## Mg3HgTe3Se (space group R3m)
r²SCAN results
transverse wave speed cT in a polycrystalline solid: 1.747 km/s
θD from elastic constants: 183.4 K

## monoclinic Mn3Fe9Co2Ni (space group Cm, #8)
MACE-MPA-0 (machine-learned potential) results
transverse wave speed cT in a polycrystalline solid: 2.539 km/s
θD from elastic constants: 376.7 K

## tetragonal Sr4Ca4SiGe3 (space group I4mm, #107)
GGA-PBEsol results
transverse wave speed cT in a polycrystalline solid: 2.408 km/s
θD from elastic constants: 254.8 K

## monoclinic PtZn4Co4 (space group Cm, #8)
PET-OMat-S (machine-learned potential) results
transverse wave speed cT in a polycrystalline solid: 2.127 km/s
θD from elastic constants: 305.0 K